Computed values

Ba2ZnNSb in P2_1/m by MACE-MPA-0 (machine-learned potential) -> formation energy -0.73 eV/atom
Ba2BiNbO6 in R-3, neutral Ba monovacancy, 30-atom simulation cell by DFT-HSE06 -> displacement d_max of the most displaced host atom 0.286 angstrom
Zn3Hg2Se2Te3 in Cm by DFT-HSE06 -> average distance between Zn and its 4 nearest neighbours 2.614 angstrom
Pd in Fm-3m, Sb substituting for Pd, 1 in 27 by DFT-PBEsol -> energy of substitution -2.07 eV
BaAgGa3 in I4mm by DFT-r2SCAN -> near-Fermi-level density of states (DOS, window half-width ≈ 0.4 eV) 0.413 states/eV per atom
Ti4ZnGeC2 in P-6m2 by DFT-HSE06 (remark: doubtful: it includes the strain energy of another functional's geometry) -> formation energy -0.80 eV/atom
TaPt in P4/nmm, (110) surface, 9.4 Å film by DFT-r2SCAN -> E_vac − EF 4.71 eV
V2WSi2 in P4/mbm, (100) surface, 16.1 Å thin film by DFT-HSE06 -> calculated band gap 0.00 eV
Sr2ZrMnO6 in Fm-3m by MACE-MPA-0 (machine-learned potential) (remark: not the ground state) -> Hill shear modulus 80.78 GPa, Hill-averaged Young's modulus 205.1 GPa, C11 273.7 GPa, C12 85.77 GPa, C44 73.03 GPa, Poisson's ratio νH in the Hill approximation 0.270
Ir2BiO6 in P-31m, neutral native Bi interstitial, 27-atom simulation cell by DFT-HSE06 (remark: not the ground state) -> near-Fermi-level density of states (DOS, window half-width ≈ 0.4 eV) 0.173 states/eV per atom, spin polarization near EF 7.57 %, total spin magnetic moment of the cell 4.002 μ_B, maximum site-projected spin moment 0.668 μ_B
InYGa in P-62m by DFT (LDA) -> near-Fermi-level density of states (DOS, window half-width ≈ 0.4 eV) 0.568 states/eV per atom
Ta2WCu, (110) surface slab, thickness ~9 Å, Rh replacing the outermost Cu atoms by HISS -> calculated band gap 0.00 eV